transition-state theory on ωB97M-V//r²SCAN+rVV10 gives the reaction O-H* + HfCp(NMe2)3 → O-Hf(C5H5)(NMe2)2* + HNMe2 (HfCp(NMe2)3 = (cyclopentadienyl)tris(dimethylamido)hafnium) at a full inhibitor layer of (dimethylamino)trimethylsilane (bound by SiMe3(NMe2) + H* → SiC3H9* + C2H7N; 2.5 per nm²), less one molecule per cell, on a-HfO₂ with an OH site density of 6.7 sites/nm² (1.19 nm² supercell, gas pressure 10 Pa) (remark: not checked against measurements; one patch of a glass that a learned potential made; with estimated vibrations) a common logarithm of the net per-site reaction rate in s⁻¹ at 150 °C, competition from other reactions ignored of -0.6, a common logarithm of the net per-site reaction rate in s⁻¹ at 250 °C, competition from other reactions ignored of -1.8 and a common logarithm of the net per-site reaction rate in s⁻¹ at 350 °C, competition from other reactions ignored of -2.7. DD-PBE0 on HSE06 geometries gives C on Si's site next to interstitial H in zinc-blende SiGe in F-43m (an ordered alloy, charge 0, spin 1/2, about C3v symmetry, nucleus: H with 1 C at 1.11 Å, part of the defect, 2.16 Å from the atom with the most spin) an isotropic ¹H HFCC a_iso of -16.0 MHz, a T(¹H) (A∥ = A_iso + 2T) of 15.3 MHz and a Voronoi atomic spin population ρ of 0.121 electrons. PBEsol on r²SCAN geometries predicts that the model's 48 O atoms bonded to three Hf in the monoclinic HfO2(010) in a stack of Mo(110)/m-HfO₂(010)/Mo(110) stack with 5.6 extra O atoms per nm² (remark: atoms' shifts narrowly missed their lab check; one small model of the interface; the shift's zero is unsure by a few tenths of an eV) has a site-averaged O 1s core-level binding-energy shift (initial-state approximation, referenced to the mean for monoclinic HfO₂(010) sites 3 to 5.5 Å from the metal) of -0.25 eV, a lower end of the range of initial-state O 1s binding-energy shifts, relative to the line averaged over the region of monoclinic HfO₂(010) lying 3 to 5.5 Å from the metal of -0.50 eV and a maximum initial-state (IS) O 1s core-level binding-energy shift, with zero at the mean line 3–5.5 Å into the monoclinic HfO₂(010) from the metal of -0.04 eV. scalar-relativistic CCSD(T) predicts that an isolated pair of neutral Li and Cl atoms (lowest electronic state found, classical scattering by the repulsive part of the potential, by centre-of-mass energy) (remark: not checked against measurements) has a MTCS at 100 eV of 1.49 Å², a MTCS at 300 eV of 0.692 Å² and a MTCS at 1000 eV of 0.260 Å². transition-state theory on HSE06-D3(BJ)//r²SCAN+rVV10 predicts that the reaction O-H* + Ta(NMe2)5 → O-Ta(NMe2)4* + HNMe2 (Ta(NMe2)5 = pentakis(dimethylamido)tantalum) on a-SiO₂ with an OH site density of 4.1 sites/nm² (1.45 nm² supercell, gas pressure 10 Pa) (remark: r2SCAN+rVV10 missed its lab check on sticking probabilities; a lower path may exist; one patch of a glass that a learned potential made; the slab has a lower form) has an Arrhenius activation energy at 250 °C, relative to the adsorbed state of 0.00 eV, a log10 of the rate constant from the adsorbed state in s⁻¹ at 250 °C of 12.8, a log kb (base 10, backward reaction, s⁻¹) at 250 °C of 10.0 and a log10 of the reaction probability at 250 °C of 0.0. binary-encounter-Bethe (BEB) theory on Hartree-Fock orbitals with an ωB97M-V threshold predicts that gaseous Sb(SH)2 (name: bis(sulfanyl)antimony) (remark: not checked against measurements) has a peak total electron-impact ionisation cross-section of 12.9 Å² and an electron energy at the ionization cross section maximum of 56 eV. harmonic transition-state theory on r²SCAN+rVV10//rev-vdW-DF2 predicts that the elementary step AlH(CH₃)Br* + * → AlH(CH₃)* + Br* on Al₃Ti(110) with Al termination (remark: the same calculation in rev-vdW-DF2 missed its lab check on barriers) has a log10 of the forward rate constant in s⁻¹ at 200 °C of 11.1, a log10 of the forward rate constant in s⁻¹ at 300 °C of 11.4, a log10 of the forward rate constant in s⁻¹ at 400 °C of 11.6, a log₁₀(k_−1/s⁻¹), reverse step, per site with θ = 1 for each reacting adsorbate, T = 300 °C of 12.4 and a log₁₀ of the surface reaction probability per collision from the gas phase at 300 °C of 0.0. RPBE on r²SCAN geometries gives Ru-site Mn at the energy barrier top for 1/3[1-100] shear on (0001) in Ru (ruthenium metal) in P6₃/mmc (remark: not checked against measurements; the reference site may not be converged) a segregation energy at the site closest to the fault plane (negative = bound) of -0.216 eV. r²SCAN+rVV10 predicts that the reaction Mg* + AlCl3(g) → [1 Al in Mg's place, with 1 Cl adsorbed]* + MgCl2(g) at a top Mg atom (originally bonded to 5 O) on MgO(100) at zero adsorbate coverage (simulation cell with a 1.41 nm² cross-section parallel to the surface) (remark: not checked against measurements) has an energy change of the conversion reaction of -0.61 eV. rev-vdW-DF2 predicts that a bilayer of α-In2Se3 (fourfold side down) on α-In2Se3 (fourfold side up) sliding from AcBbA BcCaB to AcBbA CaAbC stacking (under a vertical pressure of 1 GPa, sites lettered from the bottom, anions in capitals) (remark: not checked against measurements; a layer's own planes slip at some shifts, so it may keep its form only by symmetry; sensitive to the choice of valence shells; a change to the β form may be easier than sliding) has a sliding energy barrier of 32.43 meV per unit cell and a sliding energy barrier per unit area of 2.276 meV/Å². scalar-relativistic r²SCAN predicts that an isolated pair of neutral Ar and W atoms (lowest electronic state found, spin-unrestricted) has a total spin squared ⟨S²⟩ at an interatomic distance of 0.7 Å of 2.01, a total spin squared ⟨S²⟩ at an interatomic distance of 0.8 Å of 2.01, a total spin squared ⟨S²⟩ at an interatomic distance of 0.9 Å of 2.02, a total spin squared ⟨S²⟩ at an interatomic distance of 1 Å of 2.01, a total spin squared ⟨S²⟩ at an interatomic distance of 1.1 Å of 0.00 and a total spin squared ⟨S²⟩ at an interatomic distance of 1.2 Å of 2.01. r²SCAN+rVV10 gives the 8-cation-layer free-standing (001) slab of α-PbO₂-structured GeO₂ (Pbcn) (pristine surface, indexed using lattice parameters 4.3, 5.3 and 4.8 Å) (remark: not checked against measurements) a surface energy (mean of both faces) of 1.87 J/m2, a relative energy with respect to the bulk rutile phase (P42/mnm) of 434.7 meV per cation, a total energy of the uncleaved crystal relative to that of bulk rutile (space group P42/mnm) of 99.7 meV per cation and an abs. face-to-face vacuum-level offset of 0.00 eV. ωB97M-V//ωB97X-D3(BJ) predicts that the gas-phase dissociation TiMeF2 → TiMeF + F (remark: not checked against measurements) has a bond cleavage energy at 0 K of 6.40 eV. transition-state theory on r²SCAN+rVV10 gives the reaction B-O + HF → B-F + H-O of one molecule with one B-O bond in borophosphosilicate glass with three B and two P to 14 Si (modelled as Si28B6P4O75) (at one 1.36 Å bond picked as typical, with the attacked B bonded to 3 O, and the leaving O to 1 B and 1 Si at an angle of 124° to the bond) (remark: not checked against measurements; the glass is a bond-switching model; the attacked bond doesn't fully break; no tunnelling or back reaction) a decadic logarithm of the kinetic prefactor in s⁻¹ with the zero-point vibrational term at 25 °C of 13.2, a common logarithm of the rate constant in s⁻¹ at T = 400 °C, given a molecule neighboring the bond of 3.0, a log10(r/s⁻¹) for the per-bond rate r at 400 °C and an equilibrium gas pressure of 1 bar of -0.4, a decadic logarithm of the kinetic prefactor in s⁻¹ with the zero-point vibrational term at 400 °C of 12.4, a common logarithm of the rate constant in s⁻¹ at T = 900 °C, given a molecule neighboring the bond of 6.7 and a log10(r/s⁻¹) for the per-bond rate r at 900 °C and an equilibrium gas pressure of 1 bar of 2.2. transition-state theory on HSE06-D3(BJ)//r²SCAN+rVV10 predicts that the reaction Mo(CO)6 → Mo(CO)5* + CO on amorphous Si3N4 with 4.3 NH2 and 4.3 NH per nm² (1.16 nm² cell, gas at 10 Pa) (remark: r2SCAN+rVV10 missed its lab check on sticking probabilities; its edge-sharing tetrahedra may be unusually reactive; one patch of a glass that a learned potential made; the slab has a lower form) has an Arrhenius activation energy at 250 °C, relative to the adsorbed state of 1.15 eV, a log10 of the rate constant from the adsorbed state in s⁻¹ at 250 °C of 1.6, a log kb (base 10, backward reaction, s⁻¹) at 250 °C of 2.0 and a log10 of the reaction probability at 250 °C of -9.8. B2GP-PLYP-D3(BJ)//ωB97X-D3(BJ) predicts that the gas-phase dissociative ionization e⁻ + Sn(SH) → Sn⁺ + SH + 2 e⁻ (remark: not checked against measurements) has a reaction threshold energy from thermochemistry at 0 K of 10.05 eV. one-shot HSE06 on r²SCAN+rVV10 orbitals and geometries gives a free-standing rutile (P42/mnm) TiO₂(110) slab with 4 cation layers ((2×1) surface cell of 38 Å², 2 NH₃ adsorbed per side) (remark: not checked against measurements; these methods wrongly put other TiO2 phases below rutile) a formation energy from bulk rutile (P42/mnm) and free NH₃ molecules at 0 K of -2.9 meV per cation. B2GP-PLYP-D3(BJ)//ωB97X-D3(BJ) gives the gas-phase dissociative electron attachment e⁻ + MoCp(OH)2 → Mo(OH)2 + Cp⁻ (remark: not checked against measurements; a ground state's spin is unsure) a reaction threshold energy from thermochemistry at 0 K of 1.82 eV. r²SCAN+rVV10//rev-vdW-DF2 gives chlorine-assisted abstraction NH₃* + Cl* → NH₂* + HCl* on Mo(110) precovered with 5.3 Cl per nm² (1.12 nm² of surface per periodic cell) (remark: the same calculation in rev-vdW-DF2 missed its lab check on clean surfaces' barriers; the clean surface's value is doubtful) a TS energy shift, covered minus clean surface, gas-referenced of 0.59 eV. a mean-field microkinetic model on RPBE//rev-vdW-DF2 (worse than guessing on published processes) predicts that the CoSi film grown by thermal ALD from sequential Co(CO)₃(NO) and SiH₃Cl exposures, in that order, on Co/Si-terminated CoSi(100) (doses: 10 Pa for 2 s then 100 Pa for 10 s, with 5 s purges) (remark: this model missed its lab check; growth from the precursor alone may be false; the model has no sink for the precursor's carbon, so any that stays limits growth; some by-products' volatility is assumed; saturation is unsure, as dense layers rebuild the surface; no growth of CoSi, with solid Si3N4 favoured; that may be false, as this functional puts deposition too far uphill; not yet steady) has a net number of Co atoms deposited per unit area per cycle at 100 °C of 0.034 atoms/nm² and a net number of Si atoms deposited per unit area per cycle at 100 °C of 0.068 atoms/nm². PBEsol (partly with r²SCAN force constants) + T-matrix and Boltzmann transport predicts that Ga replacing C in beta-silicon carbide (charge state +2, 3 unpaired electrons, free-carrier scattering neglected, defect concentration 1 × 10²⁰ cm⁻³) (remark: the same calculation in r2SCAN missed its lab check on dopants that give free carriers; leaves out scattering by the defect's spin or reorientation; may not be converged in the phonon mesh; from a small supercell, whose images affect the defect strongly) has a lattice thermal conductivity κL at room temperature in the mass-only approximation for defect scattering of 226 W/m·K. r²SCAN with semicore states gives an O atom (bonded to 3 In and 1 Zn at 1.98 to 2.33 Å) in amorphous InGaZnO₄ quenched at 270 K/ps (quenched structure 1, no defects) (remark: such values missed their lab check; a learned potential made the glass) a ¹⁷O quadrupolar coupling constant C_Q of 3.71 MHz. r²SCAN+rVV10 predicts that the etch step (*Si)2(*SiBr)SiBr + H(g) → Si-H-Si, with the radical bridging the two atoms whose bond has parted (H• breaking the Si-Si back bond) on Br-terminated Si(100)-(2×1), one Br per dimer atom (simulation cell with a 1.18 nm² cross-section parallel to the surface) (remark: this method missed its lab check on barriers; semilocal DFT tends to lower or remove radicals' barriers; the saddle covers only a later part of the step; the saddle covers only part of the step) has a reverse activation energy of 0.31 eV. PBEsol + non-self-consistent spin-orbit coupling on rescaled r²SCAN geometries predicts that a free-standing 0.67 nm thick (111) film of Ir in Fm-3m (3 atomic layers, with 7.8 Cl atoms/nm² adsorbed in an ordered layer on the top face, 300 K, current along [10-1]) (remark: not checked against measurements; the adsorbed atoms are so close that they probably repel and overlap) has a ballistic Landauer conductance per unit width at μ − EF = -0.2 eV of 12.6 G₀/nm, a ballistic Landauer conductance per unit width at μ − EF = -0.1 eV of 12.5 G₀/nm, a ballistic Landauer conductance per unit width at μ − EF = +0.1 eV of 12.4 G₀/nm and a ballistic Landauer conductance per unit width at μ − EF = +0.2 eV of 12.0 G₀/nm. LAK on r²SCAN geometries gives a Ga atom (bonded to 5 O at 1.86 to 2.06 Å) in amorphous phase of In-Ga-Zn-O with 2:1:2 cation stoichiometry (quenched structure 3, no defects) (remark: such values missed their lab check; a learned potential made the glass) a gallium-71 quadrupolar coupling C_Q of -12.9 MHz. transition-state theory on PBE0-D3(BJ) predicts that the gas-phase reaction Rh(Me-amd)(cod) + H2 → RhH(cod) + HMe-amd (Me-amd: N,N'-dimethylacetamidinato, cod: 1,5-cyclooctadiene) (remark: not checked against measurements; the saddle lies below the separated products; oxidative addition wasn't searched) has a decadic logarithm of the rate per molecule (s⁻¹) at T = 200 °C with 100 Pa of the co-reactant of -3.7, a decadic logarithm of the rate per molecule (s⁻¹) at T = 300 °C with 100 Pa of the co-reactant of -2.1 and a decadic logarithm of the rate per molecule (s⁻¹) at T = 400 °C with 100 Pa of the co-reactant of -1.3. binary-encounter-Bethe (BEB) theory on Hartree-Fock orbitals with an ωB97M-V threshold gives gaseous InF3(C2H4) (name: (ethylene)trifluoroindium) (remark: not checked against measurements) a total cross section for ionization by electron impact at 15 eV of 0.204 Å², a total cross section for ionization by electron impact at 20 eV of 1.61 Å², a total cross section for ionization by electron impact at 30 eV of 4.78 Å², a total cross section for ionization by electron impact at 50 eV of 8.44 Å², a total cross section for ionization by electron impact at 70 eV of 9.91 Å² and a total cross section for ionization by electron impact at 100 eV of 10.5 Å². PBE0-D3(BJ)//ωB97X-D3(BJ) predicts that dissociative ionization of gaseous IrCl(CO)₃ by electron impact to give IrCl(CO)₂ + CO⁺ + 2 e⁻ (remark: not checked against measurements) has a reaction threshold energy from thermochemistry at 0 K of 15.54 eV. B3LYP-D4/C-PCM with no outer waters predicts that aqueous [Hf(C2H3O2)2(OH)2(H2O)2] (pentagonal bipyramidal, singlet, ligand bound by 3 carboxyl O; ligand, in any protonation state: acetate) has a bond distance d(O–H) for the H with the most positive atomic charge of 0.971 Å, a zero-point vibrational energy (ZPVE) of 459.4 kJ mol⁻¹ and a coordination number of hafnium of 7. r2SCAN meta-GGA gives an O atom (bonded to 1 In, 1 Ga and 2 Zn; 3.76 Å from the defect) at interstitial H (charge -1; as H on metal; nearest metals Zn at 1.8 Å, In at 1.9 Å, Ga at 2.7 Å, In at 3.2 Å and Ga at 3.2 Å) in amorphous phase of In-Ga-Zn-O with 1:3:2 cation stoichiometry (remark: not checked against measurements; a learned potential made the glass; usually not the lowest form at this charge; without the cell's charged background, about 0.2 eV higher per unit of positive charge; with the core hole its sign may differ) an initial-state oxygen 1s core-electron binding energy minus its mean value in the film without defects of -0.17 eV and an initial-state O 1s core-level binding energy shift relative to the same atom in the defect-free structure of 0.04 eV. r²SCAN+rVV10 predicts that Er-doped m-HfO₂ (P21/c), 6.25 cat% Er, with 1.56% compensating O vacancies (σ = 0, single SQS configuration, Hf₃₀Er₂O₆₃) has an average Bader charge of Er of 2.21 e, an average Bader charge of Hf of 2.72 e and an average Bader charge of O of -1.36 e. r²SCAN ΔSCF on r²SCAN+rVV10 geometries gives a surface Ti atom (bonded to H and 7 Si, and to C and Al of the adsorbate; 0.1 Å above the adsorbate-free surface's top heavy atom) beside reacted AlMe2Cl (inserted into a surface bond) on clean C54-TiSi₂(001) slab (0.64 nm⁻² coverage) (remark: its lab check passed, but had no case like this; the thin slab distorts; the surface is metastable, as it has a lower form; other products may be lower) a Ti 2p3/2 binding energy shift relative to the substrate peak of 0.59 eV, a ΔBE_initial(Ti 2p3/2) vs. substrate peak of 0.93 eV and a final-state component of the Ti 2p3/2 CLS (referenced to the substrate line) of -0.34 eV.